Simulation summary

At the transition-state theory on r²SCAN+rVV10 (no better than guessing on published processes) level, the initial uptake of Mo(CO)6 after the inhibitor trimethoxy(propyl)silane (100 Pa; a layer with a one-molecule gap in each cell wherever it stays) on bare W(110) vs. amorphous Si₃N₄ (4.3 nm⁻² NH₂, 4.3 nm⁻² NH) (at 10 Pa precursor) (remark: this method missed its lab check on sticking probabilities; first steps on ideal surfaces, not a film's selectivity; one patch of a glass that a learned potential made; the slab has a lower form; this approach missed its lab check on selectivity) shows a log10[uptake rate on W(110) / uptake rate on Si₃N₄] at 150 °C of 11.8.